Simulation summary

[MACE-MPA-0 (machine-learned potential)] NaLaTi2S6 (Amm2) (remark: without LO-TO splitting): top zone-centre optical mode = 371 cm^-1
[MACE-MPA-0 (machine-learned potential)] YIn2GaO6 (R3): shear modulus (VRH average) = 62.19 GPa, VRH-averaged elastic modulus E = 164.7 GPa, second-order elastic constant C11 = 266.4 GPa, second-order elastic constant C12 = 135.6 GPa, second-order elastic constant C13 = 102.0 GPa, second-order elastic constant C33 = 209.6 GPa
[r2SCAN] YAlBN3 (P3m1): computed energy band gap = 1.75 eV
[MACE-MPA-0 (machine-learned potential)] CdHgZnS3 (No. 156): V/N = 24.5 Å3/atom